Computed values

amorphous InGaZnO_x (In/Ga/Zn molar ratio 2/3/1), In atom (with a share of the trapped electrons; neighbours O at 2.12, 2.19, 2.21 and 2.49 Å; nearest metal In at 2.70 Å; 3.76 Å from the defect) at interstitial H (charge -1; as a hydroxyl; nearest metals Ga at 2.4 Å, Ga at 2.5 Å, In at 2.6 Å, Ga at 2.8 Å and In at 3.2 Å)
functional: LAK on r2SCAN geometries
remark: such values missed their lab check, which had only other elements; a learned potential made the glass; the structure isn't a minimum in HSE06; metals trap two of the electrons, and in HSE06 such forms are almost never as stable as charge +1
¹¹⁵In nuclear quadrupole coupling constant (C_Q): -307 MHz
asymmetry parameter η of the electric field gradient tensor: 0.24

Ru(C6H6)(chd) adsorbed on Al-terminated RuAl(100) precovered with 4.3 C2H5 per nm², 1.61 nm² cell, chd: 1,3-cyclohexadiene
functional: optB88-vdW//rev-vdW-DF2
remark: the same calculation in rev-vdW-DF2 missed its lab check on clean surfaces
adsorbate binding energy (negative = attractive): -0.74 eV
adsorption energy relative to that on the clean surface (positive = destabilized): 0.01 eV

Al3Sc (Pm-3m), interstitial H next to a vacancy of Sc, in a hole beside the vacant site
functional: PBEsol + defect scattering theory
remark: not checked against measurements
specific residual resistivity (dilute limit): 12.9 μΩ cm per at.%

monoclinic HfO2 (P2_1/c), selenium incorporated on the oxygen sublattice, charge +3, spin 1/2, on the O site with 3 Hf at a mean 2.08 Å, about C1 symmetry, nucleus: O with 4 Hf at 2.15 to 2.32 Å, 2.94 Å from the atom with the most spin
functional: r2SCAN on HSE06 geometries
remark: this charge is never the stable one; in a test radical the isotropic part was over 25% off the all-electron value
Fermi contact hyperfine coupling a_iso of ¹⁷O: -4.65 MHz
¹⁷O dipolar hyperfine coupling T (A∥ = a_iso + 2T): -2.66 MHz

interstitial H near the orthorhombic HfO2(100)/amorphous Al2O3 interface, amorphous Al2O3 layer, 3.6 Å away from interface 1, bonded to 1 oxygen when the charge is +1 and to 2 aluminum when it is -1
functional: r2SCAN meta-GGA
remark: one site in one model; includes a wider rearrangement of the stack; the same calculation in HSE06 missed its lab check
disproportionation energy U_eff for 2 D^q → D^(q+1) + D^(q−1), q = 0: -2.98 eV

anatase TiO2/GeO2 (100) superlattice, 3 and 1 cation planes in turn, stress-free, space group Pmma, the ideal anatase cell's axes, single domain at 0 K and fixed strain
functional: DFT (PBEsol)
remark: the same calculation in r2SCAN+rVV10 missed its lab check
average static dielectric constant: 32.9
out-of-plane static relative permittivity: 34.3
static ε_r (E ∥ a): 34.3
static ε_r along b: 42.6
zero-frequency relative permittivity for E ∥ c: 21.7

amorphous In-Ga-Zn oxide (In:Ga:Zn = 2:1:3), In atom (bonded to 5 O; 3.15 Å from the defect) at an O vacancy holding two H (charge 0; as two H on metals; the missing O was bonded to 3 In and 1 Zn; nearest metals In at 2.0 Å, In at 2.1 Å, Zn at 2.5 Å, In at 2.6 Å and Zn at 3.2 Å)
functional: LAK on r2SCAN geometries
remark: such values missed their lab check, which had only other elements; a learned potential made the glass
¹¹⁵In nuclear quadrupole coupling constant (C_Q): 183 MHz

sinoite (Si2N2O), manganese incorporated on the silicon sublattice, N↑ − N↓ equivalent to 3 μB at q = 0 and 4 μB at q = -1
functional: r2SCAN meta-GGA
remark: from an extrapolated curve; such barriers missed their lab check, and real ones can be far lower
classical electron trapping barrier from configuration-coordinate potential energy curves, defect charge 0 before capture: 2.05 eV
classical hole-capture energy barrier from the crossing of the configuration-coordinate curves, initial charge -1: 0.44 eV

pristine Rh(111), Br atom (bonded to Si) of intact adsorbed SiBr4, surface concentration Γ = 1.01 nm⁻²
functional: PBEsol ΔSCF on r2SCAN+rVV10 geometries
remark: its lab check passed, but had no case like this; at best metastable, as a reacted form is lower; a charge-transfer final state, so the main line may lie higher
Br 3d5/2 BE (vs. E_F, one-point calibration to experiment): 70.12 eV

amorphous InGaZnO_x (In/Ga/Zn molar ratio 1/4/1), In atom (neighbours O at 2.04, 2.15, 2.18 and 2.18 Å; H at 1.80 Å; nearest metal Zn at 2.85 Å; 1.8 Å from the defect) at interstitial H (charge -1; as H on metal; nearest metals In at 1.8 Å, Ga at 2.2 Å, Ga at 2.5 Å, Ga at 2.7 Å and In at 2.8 Å)
functional: HSE06 on r2SCAN geometries
remark: such values missed their lab check, which had only other elements; a learned potential made the glass; usually not the lowest form at this charge; includes a lasting rearrangement of the glass
¹¹⁵In nuclear quadrupole coupling constant (C_Q): -99 MHz
asymmetry parameter η of the electric field gradient tensor: 0.37

otherwise clean Ge(001)-2×1, reaction F* + H* → HF(g) (recombinative desorption) at facing atoms of two dimer rows (Ge-F and Ge-H), 2.56 nm² cell
functional: HSE06-D3(BJ)//r2SCAN+rVV10
remark: r2SCAN+rVV10 missed its lab check on barriers
E_a: 1.82 eV
reverse activation energy from the adsorbed products: 1.04 eV

ferroelectric LiNbO3 (R3c), manganese incorporated on the niobium sublattice, dopant-favourable growth limit, (Δμ_Mn, Δμ_Nb) = (-4.14, -7.55) eV with respect to the elements
functional: r2SCAN with HSE06 band edges
remark: not checked against measurements
formation energy E_f of the defect with charge +2 for a Fermi level at the top of the valence band: -0.14 eV
formation energy E_f of the defect with charge +1 for a Fermi level at the top of the valence band: 1.00 eV
formation energy E_f of the defect with charge 0 for a Fermi level at the top of the valence band: 2.36 eV
formation energy E_f of the defect with charge -1 for a Fermi level at the top of the valence band: 3.87 eV
formation energy E_f of the defect with charge -2 for a Fermi level at the top of the valence band: 7.20 eV
formation energy E_f of the defect with charge -3 for a Fermi level at the top of the valence band: 10.82 eV

Cr at the (10-11)[1-210] symmetric tilt grain boundary in hcp Ru, one solute atom per 0.66 nm²
functional: r2SCAN meta-GGA
remark: only its sign was checked against measurements
solute-induced change in the work of separation per solute atom in the Rice-Wang model, lowest-energy site on either fracture surface (negative = embrittling): -0.09 eV
work of separation with solute minus that without, per area (solute at the most stable site of either fracture surface): -0.02 J/m^2

β-phase Si3N4 (0001) surface functionalized with OH at 6.0 groups/nm² and NH at 6.0 groups/nm², etch step (*N)2(*NH)Si(OH) + HF(g) + NH3(g) → (*N)2SiF(OH)···*NH2 + NH3(g) (HF adding across the Si-N back bond (to *NH), with NH3 as the proton's relay), in-plane cell area of 1.50 nm²
functional: HSE06-D3(BJ)//r2SCAN+rVV10 with a ωB97M-V cluster correction
remark: not checked against measurements; a proton is already shared or passed in the adsorbed state; the surface is metastable, as it has a lower form
total binding energy of the two coadsorbed reactants relative to the free molecules and surface (negative if bound): -1.32 eV

CCCC(CF2)O on Al/Cu-terminated θ-CuAl2(101)
functional: r2SCAN+rVV10//rev-vdW-DF2
remark: the same calculation in rev-vdW-DF2 missed its lab check; the surface itself rearranges
E_form using CH4, H2O, HF and H2 gases as references: 10.07 eV

a free-standing (111) film of 5 cation layers cut from cubic (Fm-3m) ZrO2, with 2 H2O taken up on each face per 45 Å² cell
functional: r2SCAN+rVV10
remark: not checked against measurements; the film left that phase as it relaxed, and what it became depends on the search
⟨M–O⟩ bond length of 3-coordinated surface O atoms: 2.14 angstrom
mean QTAIM charge of surface O with 3 nearest-neighbour cations: -1.33 e
⟨M–O⟩ bond length of 4-coordinated surface O atoms: 2.26 angstrom
mean QTAIM charge of surface O with 4 nearest-neighbour cations: -1.35 e
average M–OH bond length for surface OH coordinated to 1 cation: 2.01 angstrom
mean Bader charge q_B of surface OH ligands bound to 1 metal centre: -0.65 e